First-principles data

Task: estimate the RPBE at r2SCAN's lattice result for Ga on Al's site next to Si on Al's site in theta-Al2O3 [C2/m] (charge +1, C1 symmetry).
Answer: average Si–O bond length over 4 bonds to the defect Si 1.653 Å

Task: estimate the RPBE at r2SCAN's lattice result for Be on Ga's site next to Si on Ga's site in beta-Ga2O3 [C2/m] (charge 0, at a 4-fold site of Ga, C1 symmetry).
Answer: average Si–O bond length over 4 bonds to the defect Si 1.663 Å and average Be–O bond length over 2 bonds to the defect Be 1.655 Å

Q: What does PBEsol at r2SCAN's lattice give for the Si$_{Hf}$–V$_{O}$ complex in o-HfO$_{2}$ [#29] (q = +2, 3-coordinate O site, point group C1) (remark: the structure may be metastable in r2SCAN)?
A: The average Si–O bond length over 4 bonds to the defect Si is 1.698 Å.